Simulation summary

SrScNi2Ga2 (P-3m1), on the lattice of SrScPt2Ga2
functional: r2SCAN
average nearest-neighbor distance: 2.608 Å
Ni-site bond length averaged over the 7 nearest neighbours: 2.609 Å

CaIrO3-type diiron trioxide, -1.2% biaxial strain in the (010) plane
functional: PBEsol
remark: doubtful
elastic strain energy: 2.906 meV atom⁻¹
average of the two in-plane principal stresses (tension taken as positive): -4.442 GPa